Calculated properties

the reaction RuCl2(CO)3* → RuCl2(CO)2* + CO* on Ru(0001) precovered with 7.9 CO per nm², 1.02 nm² cell by optB88-vdW//rev-vdW-DF2 (remark: the same calculation in rev-vdW-DF2 missed its lab check on clean surfaces' barriers) → E<sub>a</sub> from the adsorbed reactant 0.53 eV, E<sub>TS</sub> − E(gas-phase reactant) -1.84 eV, ΔE<sub>TS</sub> relative to the clean surface (gas-phase reference for both) 2.70 eV
loss of one O atom from adsorbed IrO(CH<sub>2</sub>CHCHCH<sub>2</sub>) to the Ir(211) surface, leaving Ir(CH<sub>2</sub>CHCHCH<sub>2</sub>)* and O* by optB88-vdW//rev-vdW-DF2 (remark: the same calculation in rev-vdW-DF2 missed its lab check) → E<sub>a</sub> from the adsorbed reactant 0.53 eV
Cu–CF<sub>2</sub>C(O)CHC(CF<sub>3</sub>)O bond cleavage in Cu(CF<sub>2</sub>C(O)CHC(CF<sub>3</sub>)O)*, giving Cu* and CF<sub>2</sub>C(O)CHC(CF<sub>3</sub>)O*, on Al/Cu-terminated η2-CuAl(001) (axes b < c < a) by RPBE//rev-vdW-DF2 (remark: DFT didn't follow the whole path) → E<sub>a</sub> from the adsorbed reactant 0.36 eV
elementary step SiI<sub>2</sub>* → SiI* + I* on the Si-terminated (10-12) surface of TaSi<sub>2</sub> at a preadsorbed Si coverage of 15.7 nm⁻², 1.53 nm² cell by RPBE//rev-vdW-DF2 (remark: the surface itself rearranges; the layer rearranges into a lower form than its reference; the barrier may be too high, as the path starts above the reactants' lowest state; counts from the reactant's rearranged layer; the top may be too high, as its layer is in a higher form than the reactant's; the layer is metastable) → E<sub>a</sub> from the adsorbed reactant 0.46 eV, activation barrier for the back reaction starting from separately adsorbed products 0.70 eV
cleavage of WF<sub>6</sub>* into WF<sub>5</sub>* + F* on a tetragonal WSi<sub>2</sub>(112) slab terminated by Si and pre-covered by 3.2 N(CH<sub>3</sub>)<sub>2</sub> per nm², 1.24 nm² cell by RPBE//rev-vdW-DF2 (remark: the reactant is unbound in this method, so this means little) → E<sub>a</sub> from the adsorbed reactant 0.56 eV
loss of one H atom from adsorbed CH<sub>3</sub>CH(CH<sub>3</sub>)OH to the Pt(111) surface, leaving CH<sub>3</sub>CH(CH<sub>2</sub>)OH* and H* by r2SCAN+rVV10//rev-vdW-DF2 (remark: the same calculation in rev-vdW-DF2 missed its lab check) → E<sub>a</sub> from the adsorbed reactant 0.73 eV, E<sub>TS</sub> − E(gas-phase reactant) -0.22 eV
the reaction cyclo[CCHCH2CHCHCHCHCH]* → cyclo[CCCH2CHCHCHCHCH]* + H* on Rh(100) by optB88-vdW//rev-vdW-DF2 (remark: the same calculation in rev-vdW-DF2 missed its lab check) → E<sub>a</sub> from the adsorbed reactant 0.53 eV
reaction Co(iPr-amd)2* → Co(CH3CH(CH3)NC(CH2)NCH(CH3)CH3)(iPr-amd)* + H* on Si-terminated CoSi2(111) precovered with 6.1 Co per nm², 1.49 nm² cell, iPr-amd: N,N'-diisopropylacetamidinate by r2SCAN+rVV10//rev-vdW-DF2 (remark: the same calculation in rev-vdW-DF2 missed its lab check on clean surfaces' barriers; the program warned about an electronic state; may include the slab's own magnetism; may be bound too weakly, as this method favours another spin) → E<sub>a</sub> from the adsorbed reactant 0.82 eV
splitting of adsorbed CH<sub>2</sub>OH into adsorbed HCHO and one hydrogen adatom on the silicon-terminated (210) face of HfSi (axis lengths b < c < a) by optB88-vdW//rev-vdW-DF2 (remark: the same calculation in rev-vdW-DF2 missed its lab check) → E<sub>a</sub> from the adsorbed reactant 0.65 eV
the reaction CH3C(CH3)NH* → CH3C(CH3)N* + H* on Al-terminated NiAl(100) by r2SCAN+rVV10//rev-vdW-DF2 (remark: the same calculation in rev-vdW-DF2 missed its lab check) → E<sub>a</sub> from the adsorbed reactant 1.59 eV, E<sub>TS</sub> − E(gas-phase reactant) -1.09 eV
AlH(CH<sub>3</sub>)I* → Al(CH<sub>3</sub>)I* + H* on Al/Cu-terminated θ-CuAl<sub>2</sub>(101) by r2SCAN+rVV10//rev-vdW-DF2 (remark: the same calculation in rev-vdW-DF2 missed its lab check) → E<sub>a</sub> from the adsorbed reactant 0.26 eV, E<sub>TS</sub> − E(gas-phase reactant) -1.68 eV
CH<sub>2</sub>CHCH<sub>2</sub>(ads) → CH<sub>2</sub>CHCH(ads) + H(ads) on RhSi(011) (MnP structure, b < a < c), Si termination, Si precoverage 10.1 nm⁻², 1.58 nm² cell by RPBE//rev-vdW-DF2 (remark: the surface itself rearranges; an adsorbed state may be short-lived; the search may have missed a lower arrangement of the layer) → E<sub>a</sub> from the adsorbed reactant 1.82 eV